Calculated properties

DFT (PBEsol) predicts that KLaIrO4 in I4mm has a lattice constant a of 3.905 Å, a unit cell dimension c of 12.51 Å, a density of 7.557 g cm⁻³, a ⟨dNN⟩ of 2.105 Å, a smallest first-neighbour distance of iridium of 1.973 Å and a longest Ir bond length in the first coordination shell of 2.054 Å.
PBE+D3(BJ) gives Pt3S4Se2 in P-3m1 (remark: doubtful) a density of electronic states g(E) within roughly 0.2 eV on either side of the Fermi level of 0.151 states/eV per atom.